Computed values

compound	space group	method	remark	result	observed
monoclinic Ca2LaTaO6	Pc	HSE06	-	electronic contribution to the dielectric constant 3.87; refraction index 1.97; birefringence Δn 0.037; sub-bandgap reflectance 0.106; electronic contribution to the polarizability 15.9 Å³ per formula unit	-
monoclinic MnW(PO4)2	P2_1/m	r2SCAN+U and HSE06	-	electronic contribution to the dielectric constant 3.21; lattice contribution to the static dielectric constant 4.08; refraction index 1.79; birefringence Δn 0.057; sub-bandgap reflectance 0.081; electronic contribution to the polarizability 14.9 Å³ per formula unit	-
tetragonal Mg3AsN	P4/mbm	HSE06	-	electronic contribution to the dielectric constant 8.55; refraction index 2.92; birefringence Δn 0.003; sub-bandgap reflectance 0.240; electronic contribution to the polarizability 12.7 Å³ per formula unit	-
triclinic MgSc2MoO6	P1	HSE06	-	electronic contribution to the dielectric constant 4.32; refraction index 2.08; birefringence Δn 0.096; sub-bandgap reflectance 0.123; electronic contribution to the polarizability 14.2 Å³ per formula unit	-
triclinic Li3Nb4O12	P1	HSE06	-	electronic contribution to the dielectric constant 4.76; refraction index 2.18; birefringence Δn 0.110; sub-bandgap reflectance 0.138; electronic contribution to the polarizability 28.6 Å³ per formula unit	-
monoclinic CaGa2O4	-	HSE06	-	electronic contribution to the dielectric constant 3.09; refraction index 1.76; birefringence Δn 0.050; sub-bandgap reflectance 0.076; electronic contribution to the polarizability 9.08 Å³ per formula unit	CaGa2O4 (phase not stated): refractive index = 1.778 (at 589 nm, greatest principal value)
celestine (SrSO4)	Pnma	HSE06	-	electronic contribution to the dielectric constant 2.62; refraction index 1.62; birefringence Δn 0.011; sub-bandgap reflectance 0.056; electronic contribution to the polarizability 6.45 Å³ per formula unit	refractive index = 1.6237 (celestite, at 589 nm, anisotropic crystal), size of the birefringence = 0.009 (celestite, single crystal, at 589 nm)
WO3	R-3c	r2SCAN	has imaginary modes	electronic contribution to the dielectric constant 7.91; refraction index 2.81; birefringence Δn 0.056; sub-bandgap reflectance 0.226; electronic contribution to the polarizability 8.69 Å³ per formula unit; ω_LO,max 913 1/cm	WO3 (P21/c): electronic permittivity = 5 (300 K), refractive index = 2.5 (single crystal, 298 K, mean of principal indices, modified Chaulnes method), size of the birefringence = 0.42 (single crystal, 298 K, maximum birefringence, modified Chaulnes method)
rhombohedral LiCa3SbO6	R-3c	HSE06	-	electronic contribution to the dielectric constant 3.28; refraction index 1.81; birefringence Δn 0.015; sub-bandgap reflectance 0.083; electronic contribution to the polarizability 14.2 Å³ per formula unit	-
tetragonal Ca2Ga2SiO6(OH)2	I-42m	r2SCAN	-	electronic contribution to the dielectric constant 2.88; lattice contribution to the static dielectric constant 4.64; refraction index 1.70; birefringence Δn 0.000; sub-bandgap reflectance 0.067; electronic contribution to the polarizability 16.3 Å³ per formula unit	-
SrZrTeO6	P312	HSE06	-	electronic contribution to the dielectric constant 3.26; refraction index 1.81; birefringence Δn 0.212; sub-bandgap reflectance 0.083; electronic contribution to the polarizability 13.7 Å³ per formula unit	-
rhombohedral Bi6SnSe10	R-3m	r2SCAN and r2SCAN+rVV10	-	electronic contribution to the dielectric constant 17.1; lattice contribution to the static dielectric constant 57.1; refraction index 4.13; birefringence Δn 0.879; sub-bandgap reflectance 0.372; electronic contribution to the polarizability 98.5 Å³ per formula unit	-
monoclinic KYSiS4	P2_1	HSE06	-	electronic contribution to the dielectric constant 4.11; refraction index 2.03; birefringence Δn 0.247; sub-bandgap reflectance 0.115; electronic contribution to the polarizability 21.1 Å³ per formula unit	-
double perovskite Ba2EuSbO6	-	HSE06	-	electronic contribution to the dielectric constant 3.88; refraction index 1.97; birefringence Δn 0.000; sub-bandgap reflectance 0.107; electronic contribution to the polarizability 18.0 Å³ per formula unit	-
monoclinic SbP3O9	Cc	r2SCAN	-	electronic contribution to the dielectric constant 2.71; lattice contribution to the static dielectric constant 6.08; refraction index 1.65; birefringence Δn 0.062; sub-bandgap reflectance 0.060; electronic contribution to the polarizability 16.8 Å³ per formula unit	-
double perovskite Ba2YNbO6	-	r2SCAN	has imaginary modes	electronic contribution to the dielectric constant 4.43; refraction index 2.10; birefringence Δn 0.000; sub-bandgap reflectance 0.127; electronic contribution to the polarizability 19.3 Å³ per formula unit; ω_LO,max 705 1/cm	-
triclinic NaClO4·2H2O	P-1	r2SCAN and r2SCAN+rVV10	-	electronic contribution to the dielectric constant 2.09; lattice contribution to the static dielectric constant 2.67; refraction index 1.45; birefringence Δn 0.033; sub-bandgap reflectance 0.033; electronic contribution to the polarizability 8.15 Å³ per formula unit	-
tetragonal Ba4As2O	I4mm	HSE06	-	electronic contribution to the dielectric constant 7.30; refraction index 2.70; birefringence Δn 0.050; sub-bandgap reflectance 0.211; electronic contribution to the polarizability 36.8 Å³ per formula unit	-
hexagonal K3Bi	P6_3/mmc	r2SCAN and r2SCAN+rVV10	-	electronic contribution to the dielectric constant 7.21; lattice contribution to the static dielectric constant 4.63; refraction index 2.69; birefringence Δn 0.169; sub-bandgap reflectance 0.209; electronic contribution to the polarizability 28.4 Å³ per formula unit	-
trigonal Sr4Ni3O9	P321	r2SCAN+U and HSE06	-	electronic contribution to the dielectric constant 4.68; lattice contribution to the static dielectric constant 17.2; refraction index 2.16; birefringence Δn 0.314; sub-bandgap reflectance 0.135; electronic contribution to the polarizability 26.4 Å³ per formula unit	-
orthorhombic Na5MnO4	Pmn2_1	r2SCAN+U and HSE06	-	electronic contribution to the dielectric constant 2.91; lattice contribution to the static dielectric constant 5.74; refraction index 1.71; birefringence Δn 0.068; sub-bandgap reflectance 0.068; electronic contribution to the polarizability 12.4 Å³ per formula unit	-
rhombohedral CdInPSe	R3m	HSE06	-	electronic contribution to the dielectric constant 7.64; refraction index 2.76; birefringence Δn 0.023; sub-bandgap reflectance 0.220; electronic contribution to the polarizability 17.6 Å³ per formula unit	-
CaAg2ZnF8	P-1	HSE06	-	electronic contribution to the dielectric constant 2.63; refraction index 1.62; birefringence Δn 0.202; sub-bandgap reflectance 0.056; electronic contribution to the polarizability 14.4 Å³ per formula unit	-
rhombohedral AuInO2	R-3m	HSE06	-	electronic contribution to the dielectric constant 5.35; refraction index 2.31; birefringence Δn 0.192; sub-bandgap reflectance 0.157; electronic contribution to the polarizability 8.33 Å³ per formula unit	-